First-principles data

Se(O) in VO2(R) (1/16 substitution) was studied in hybrid DFT (HSE06), where its cell spin magnetic moment equals 6 Bohr magnetons and its largest on-site spin moment equals 1.183 Bohr magnetons.
V9Te7Se (P1) was studied in hybrid DFT (HSE06) (remark: doubtful: it includes the strain energy of another functional's geometry), where its enthalpy of formation equals -0.48 eV per atom.
Within PBEsol+DMFT, the (100) surface of TiSiO4 (P-421m) (4.4 Å film) is found to have a max. long-lived d moment (PM state) of 0.000 Bohr magnetons and a largest instantaneous d-shell magnetic moment of 1.186 Bohr magnetons.
Within DFT (r2SCAN), Bi substituting for Te (next to 4 Y) in SrY2Te4 (Cmcm) (1 in 16) is found to have a cell spin magnetic moment of 0.999 Bohr magnetons and a largest on-site spin moment of 0.306 Bohr magnetons.
Within TM, neutral Ge(Pt) in BaPtSnGe2 (I4mm, #107) (cell size N_atoms = 25) is found to have a near-Fermi-level density of states (DOS, window half-width ≈ 0.4 eV) of 0.336 states/eV per atom.
Ti2TaZn (P4/mmm, #123) was studied in MACE-MPA-0 (machine-learned potential), where its volume per atom equals 16.6 Å³ per atom.
Within DFT (PBEsol), MgNb2Rh3(110) (P4/mmm, #123) (film thickness 8.3 Å) is found to have an E_surf of 2.22 J/m².
La2AuZn4Al3 (P-4m2, #115) was studied in DFT (r2SCAN), where its length of lattice vector a equals 4.316 angstrom and its cell length c equals 10.77 angstrom.
KInSbH(11-20) (R3m, #160) (film thickness 11.3 Å) was studied in DFT (r2SCAN), where its E_surf equals 0.40 J/m².
Ru(Rh) in Ca2LaRh (Cmcm, #63) (1/6 substitution) was studied in OFR2, where its near-Fermi-level density of states (DOS, window half-width ≈ 0.4 eV) equals 0.745 states/eV per atom.
A neutral Hf-on-Mn antisite in Hf4Mn (I4/m) (25-atom cell, Hf-rich) was studied in MS0 (remark: doubtful: it includes the strain energy of another functional's geometry), where its energy of formation equals 1.19 eV.
Mn2Ag2AsS6(110) (C2/m, #12) (film thickness 5.1 Å) was studied in DFT (PBEsol) (remark: not the ground state), where its E_vac − E_F equals 5.32 eV.